Calculated properties

At the r2SCAN+rVV10 level, the etch step Cl(g) → Cl (on the site's own Si), with the surface's P-Si and Si-Cl parted, and Si-Cl formed (the first reaction of Cl• near the Si-Si dimer bond of (*Si)2(*SiCl)SiCl; doped with P; P in place of a subsurface Si, two bonds from the site) on Si(100)-(2×1), with one Cl on each dimer atom (1.18 nm² cell) (remark: without the halogen atom's spin-orbit coupling) shows a ZPE(product) − ZPE(separated reactants) of 0.04 eV. According to transition-state theory on PBEsol with r2SCAN+rVV10's prefactor, a single B adatom on Pt(111) (remark: the same calculation in r2SCAN+rVV10 missed its lab check on barriers) has a single-path hopping rate in the most favorable direction at 25 °C of 19000 s⁻¹, a single-path hopping rate in the most favorable direction at 100 °C of 1.1e+06 s⁻¹, a single-path hopping rate in the most favorable direction at 250 °C of 1.1e+08 s⁻¹ and a single-path hopping rate in the most favorable direction at 400 °C of 1.5e+09 s⁻¹. At the r2SCAN+rVV10 level, the reaction O-H* + BCl3 → O-BCl2* + HCl (first ligand exchange) on hydroxylated m-HfO2(-111) (2.3 terminal OH nm⁻², 2.3 bridging OH nm⁻²) (1.31 nm² cell) (remark: not checked against measurements) shows a ΔE from infinitely separated reactants to infinitely separated products of -1.16 eV, a net energy change from isolated reactants to isolated products at the most favorable site examined of -2.22 eV, a pre-desorption reaction energy E_rxn (vs. separated reactants) of -1.80 eV and a volatile by-product desorption energy of 0.63 eV. According to r2SCAN + Landauer transport, Ta substituting for Al at the (112)[1-10] symmetric tilt grain boundary in θ-CuAl2 (1.21 solute atoms per nm²) (remark: this method missed its lab check on pure metals' clean boundaries; may include another fault beside the boundary; a lower structure may exist; may not be converged) has an increase in resistance-area product over the clean boundary of 0.301 fΩ m², a Sharvin-corrected specific resistance of 0.889 fΩ m², an average probability of electron reflection of 46.9 % and a Landauer conductance per unit cross-sectional area of 0.5279 ×10¹⁵ S/m². According to r2SCAN+rVV10, a neutral Be atom on Ga's site in clean GaSb(110) surface (1.58 nm² cell) has an average distance from the beryllium atom in the uppermost atomic layer to the host atoms bonded to it of 2.43 Å, a mean Be–host bond length with Be one atomic layer below the topmost layer of 2.49 Å, a mean Be–host bond distance with Be in the 3rd atomic layer of 2.47 Å, a fourth-layer mean Be–host bond length of 2.47 Å and an average Be–host bond length for Be in the sixth atomic layer of 2.47 Å. According to PBE0-D3(BJ)/SMD//B3LYP-D4, In–As bond cleavage in In(OH)2(H2O)-AsH2 (a cluster model of InAs) by HF in aqueous solution (no further explicit waters, etchant at 1 mol/L, a path on which the metal first binds the new group) (remark: this method missed its lab check; in ωB97M-V/SMD it lies below a neighboring minimum, so is no barrier from that side; includes the metal's uptake of water; the metal may hold too few waters) has a ΔG(TS3, In–As cleavage) vs. separated reactants at 25 °C of 30.5 kJ/mol. According to rev-vdW-DF2, an ordered monolayer of the amine C12H27N (R-NH2 → RNH2*, R = dodecyl) on bare Pd(111) substrate (3.81 molecules per nm², 1 per cell) (remark: this kind of calculation missed its lab check; r2SCAN+rVV10's magnetism here may be an artefact) has a monolayer height, measured from the uncoated surface's highest atom to the molecules' highest atom with H omitted of 12.2 Å. At the r²SCAN level, La on Al's site next to La on Al's site in alpha-Al2O3 [R-3c] (charge 0) (remark: such values missed their lab check) shows an initial-state O 1s core-level shift ΔE_B with respect to the perfect crystal for the atom at 3.0 Å from the defect centre of -0.67 eV, an initial-state O 1s core-level shift ΔE_B with respect to the perfect crystal for the atom at 3.1 Å from the defect centre of -0.54 eV, an initial-state O 1s core-level binding-energy shift relative to the perfect crystal (single atom 3.5 Å from the defect center, lower value of the 2 inequivalent sites at that distance) of -0.38 eV, an O 1s BE(defective) − BE(pristine), initial state only, single atom, higher-valued of 2 kinds of site at 3.5 Å from the defect centre of 0.52 eV, an initial-state O 1s core-level binding-energy shift relative to the perfect crystal (single atom 3.7 Å from the defect center, lower value of the 2 inequivalent sites at that distance) of -0.45 eV and an O 1s BE(defective) − BE(pristine), initial state only, single atom, higher-valued of 2 kinds of site at 3.7 Å from the defect centre of -0.32 eV. According to LAK on r2SCAN geometries, an O atom (bonded to 1 In and 2 Ga; 3.90 Å from the defect) at an O vacancy (charge +2; the missing O was bonded to 1 In, 1 Ga and 2 Zn; nearest metals Zn at 2.2 Å, Ga at 2.3 Å, Zn at 2.4 Å, In at 2.6 Å and Zn at 3.4 Å) in In-Ga-Zn oxide (amorphous, 2:1:3 metal atomic ratio) (remark: such values missed their lab check; a learned potential made the glass) has a nuclear quadrupole coupling constant C_Q of ¹⁷O of 3.80 MHz. At the r²SCAN level, a single C atom inserted into amorphous TaC (in one cell, at the highest saddle of the easiest endless path, with nearby atoms Ta 2.03, Ta 2.04, Ta 2.05, C 2.06, Ta 2.15 Å away, without zero-point energy) (remark: not checked against measurements; exchange with the host's own atoms wasn't searched, and may be easier; for H in metallic glasses such barriers are mostly above the measured ones; a learned potential made the glass) shows a permeation activation energy per atom relative to diamond of 2.86 eV and a diffusion activation energy of 2.97 eV. According to binary-encounter-Bethe (BEB) theory on G0W0 levels//ωB97X-D3(BJ), gaseous IrCl(CO)2 (name: dicarbonylchloroiridium) (remark: not checked against measurements) has a total electron-impact ionization cross section at 10 eV of 0.0633 Å², a total electron-impact ionization cross section at 12 eV of 0.716 Å², a total electron-impact ionization cross section at 15 eV of 2.42 Å², a total electron-impact ionization cross section at 20 eV of 5.42 Å², a total electron-impact ionization cross section at 30 eV of 10.1 Å² and a total electron-impact ionization cross section at 50 eV of 14.1 Å². At the r2SCAN+rVV10//rev-vdW-DF2 level, atomic Ru adsorbed on Ru/Si-terminated CsCl-type RuSi(110) precovered with 12.3 Si per nm² (0.97 nm² cell) (remark: the same calculation in rev-vdW-DF2 missed its lab check on clean surfaces; the surface itself rearranges) shows a formation energy against Ru(s) of -0.63 eV and a ΔΔE_ads vs. clean surface (positive = weaker binding) of -2.28 eV. According to r²SCAN, polar Pca2₁ ZrO2 with cation-site La and anion-site H fractions of 3.12% and 1.56% respectively (stress-free, one quasi-random Zr31LaO63H cell, single domain, axis 1 the long one and 3 along the polarization as counted from fluorite) (remark: not checked against measurements) has a C11 of 338 GPa, a C22 of 376 GPa, a C33 of 368 GPa, a C23 of 125 GPa, a C13 of 100 GPa and a C12 of 132 GPa. At the G0W0@ωB97X-D3(BJ)//ωB97X-D3(BJ) level, gaseous SnCl4(NH3) (name: amminetetrachlorotin) (remark: not checked against measurements) shows a BE of occupied level 8 (levels counted from the highest, degeneracies grouped) of 18.9 eV, a BE of occupied level 9 (levels counted from the highest, degeneracies grouped) of 24.3 eV, a BE of occupied level 10 (levels counted from the highest, degeneracies grouped) of 24.9 eV, a BE of occupied level 11 (levels counted from the highest, degeneracies grouped) of 25.6 eV and a BE of occupied level 12 (levels counted from the highest, degeneracies grouped) of 30.0 eV. According to r2SCAN+rVV10 with HSE06 band edges, K on Mo's site in 2H-MoSe2 [P63/mmc] (remark: a charge may not be stable) has an acceptor level (0/-1) above E_v of 0.34 eV and an acceptor level (0/-1) below E_c of 1.05 eV. At the rev-vdW-DF2 level, outward H diffusion at NiAl(100) (Al-terminated) (the most weakly bound atom of an adsorbed layer of 10.6 H atoms/nm² (7 per cell), with the others left on the surface, from its most stable site up to 2.15 Å deep to that on the surface) (remark: not checked against measurements) shows an overall barrier height excluding zero-point energy of 0.10 eV, a zero-point energy (ZPE) contribution to the activation barrier of -0.03 eV and a pre-exponential factor at 300 °C of 1.1e+13 s⁻¹.